[HSE06@PBE] cubic perovskite CsHgF3 (space group Pm-3m), +2.4% biaxial strain in the (001) plane, other dimensions held: calculated VBM–CBM gap = 2.51 eV
[DFT-PBE] Al6N5P (space group Cm): calculated VBM–CBM gap = 0.60 eV
[DFT-HSE06] Al3InP2As2 (space group Pm): calculated VBM–CBM gap = 1.73 eV
[PBE0@PBE] PdSeO4 (space group C2/c), +2.4% shear strain between [100] and [010]: calculated VBM–CBM gap = 3.89 eV
[DFT-HSE06] WCl6 (space group Im-3m): calculated VBM–CBM gap = 2.58 eV
[rSCAN] Cu2PbPAs (space group P4mm), at 8 GPa: calculated VBM–CBM gap = 0.00 eV
[GW (G0W0 from LDA)] MgS (space group F-43m): calculated VBM–CBM gap = 5.01 eV
[HSE06@PBE] ferroelectric NbLiO3 (space group R3c): calculated VBM–CBM gap = 5.46 eV [experiment: band gap 4.2 eV (trigonal, single crystal)]